Computed values

Compound	Method	Remark	Result
Cd adatom on free-standing single-layer hexagonal BN with a four-atom vacancy (one N plus its three nearest neighbours) whose 6 rim atoms are singly H-terminated	rev-vdW-DF2 on r2SCAN+rVV10 geometries	not checked against measurements	through-plane migration barrier across the sheet from the landing site 2.24 eV
single Ru atom on free-standing graphene with a C monovacancy whose 3 edge atoms are substituted by N	HSE06+rVV10 on r2SCAN+rVV10 geometries	not checked against measurements	through-plane migration barrier across the sheet from the landing site 3.44 eV
one Ti atom on free-standing monolayer 1H-MoTe2 with two Te vacancies, one in each face and as close as they can be	HSE06+rVV10 on r2SCAN+rVV10 geometries	not checked against measurements; assumes that the spin changes freely; leaving the opening costs more	through-plane migration barrier across the sheet from the landing site 0.94 eV
one Sn atom on free-standing pristine monolayer InSe	RPBE on r2SCAN+rVV10 geometries	not checked against measurements	through-plane migration barrier across the sheet from the landing site 1.80 eV
one K adatom on unsupported graphene with a hexagonal hexavacancy, one whole carbon ring taken out	rev-vdW-DF2 on r2SCAN+rVV10 geometries	not checked against measurements; leaving the opening costs more	through-plane migration barrier across the sheet from the landing site 0.13 eV
Au single atom on free-standing 1H-phase MoS₂ monolayer with one Re dopant occupying one Mo site	rev-vdW-DF2 on r2SCAN+rVV10 geometries	not checked against measurements	through-plane migration barrier across the sheet from the landing site 5.57 eV
one Ti atom on free-standing pristine monolayer GaS	rev-vdW-DF2 on r2SCAN+rVV10 geometries	not checked against measurements; a trap on the path costs more to leave; the highest hop lies on one face, not in the crossing; this method shows no barrier at that structure	through-plane migration barrier across the sheet from the landing site -0.01 eV
one Au atom on free-standing monolayer h-BN with a single B vacancy, at 2% biaxial tension	r2SCAN+rVV10	not checked against measurements; assumes that the spin changes freely; leaving the opening costs more	through-plane migration barrier across the sheet from the landing site 0.77 eV
single V atom on freestanding pristine monolayer 1H-MoTe₂	HSE06+rVV10 on r2SCAN+rVV10 geometries	not checked against measurements; a trap on the path costs more to leave; assumes that the spin changes freely	through-plane migration barrier across the sheet from the landing site 1.00 eV
single Ga atom on S-deficient freestanding monolayer 1H-NbS₂, one S atom removed from the top surface	r2SCAN+rVV10 on rev-vdW-DF2 geometries	not checked against measurements; noisy, as this method makes the sheet falsely magnetic	Eb(top→bottom) through the sheet, referenced to the landing site 2.96 eV; through-sheet diffusion barrier from below, starting at the landing site 3.28 eV
Ru single atom on divacancy-defective freestanding h-BN monolayer	HSE06+rVV10 on r2SCAN+rVV10 geometries	not checked against measurements; the saddle is unconfirmed; assumes that the spin changes freely; leaving the opening costs more	through-plane migration barrier across the sheet from the landing site 0.96 eV
Ni/1T-PtSe₂ monolayer with one upper-face Se monovacancy (one Ni atom, no substrate)	r2SCAN+rVV10	not checked against measurements	Eb(top→bottom) through the sheet, referenced to the landing site 1.23 eV; through-sheet diffusion barrier from below, starting at the landing site 0.03 eV